At the DFT-PBEsol level, SnSr₂O₃F₂ (P4/nmm) shows a lowest q = 0 optical phonon frequency ν_opt (minus sign if imaginary) of 25.90 cm^-1, an average high-frequency dielectric constant of 3.354, a zero-frequency electronic refractive index (directional average) of 1.831 and a signed birefringence (n_ε − n_ω) of -0.080.